First-principles data

1. non-crystalline Ga-Zn oxide of metal composition Ga:Zn = 1:2, 24 Ga atoms, undefected host, quenched structure no. 5: r²SCAN (remark: not checked against measurements; a learned potential made the glass) average initial-state chemical shift in Ga 1s binding energy for the 18 sites that are 4-fold coordinated by oxygen, referenced to the mean over all gallium sites 0.00 eV, average initial-state chemical shift in Ga 1s binding energy for the 5 sites that are 5-fold coordinated by oxygen, referenced to the mean over all gallium sites 0.01 eV